Crystal & Symmetry & Theory & Remark & Maximum local magnetic moment [Bohr magnetons] & μ_0M_s [T] & Absolute spin polarisation at the Fermi level [%] & Magnetic energy difference ΔE = E$_{other}$ − E$_{FM}$ (lowest-energy other order) [meV per magnetic atom] \\
\hline
WCoSi & Pnma & r2SCAN & the magnetic order is undecided & 0.36 & 0.00 & 0.00 & -2 \\